Calculations on a freestanding (100)-oriented monoclinic HfO₂ (P21/c) thin film with a thickness of 6 cation layers (each face with 2 extra O in peroxide form per 27 Å² surface cell) with r²SCAN+rVV10 (remark: not checked against measurements; the k-mesh can miss a band edge) yield an E_vac − E_CBM(bulk) averaged over both faces of 4.79 eV.
With HSE06 on r²SCAN+rVV10 geometries, we obtain for a slab model of the orthorhombic Pca21 ZrO₂ (101) surface (free-standing, 8 cation layers) (polar axis [001], adsorbed species: NH₂⁻ (positive face) and H⁺ (negative face), 1 each per 37 Å²) (remark: not checked against measurements; sensitive to the arrangement of H; the k-mesh can miss a band edge) an Eea relative to the bulk conduction-band edge (positively polarised face) of 1.55 eV and an electron affinity χ of the negatively poled surface, referenced to the bulk conduction band minimum of 1.30 eV.
With r²SCAN+rVV10, we obtain for a slab model of the orthorhombic Pca21 Hf₀.₅Zr₀.₅O₂ (010) surface (free-standing, 6 cation layers) (c as the polar axis, Hf and Zr alternating plane by plane, 2 O removed from each face of the 27 Å² slab cell with 2 F added for each one) (remark: not checked against measurements; it may have no barrier to the lower form; only metastable; the k-mesh can miss a band edge) an E_vac − E_CBM(bulk) averaged over both faces of 3.19 eV.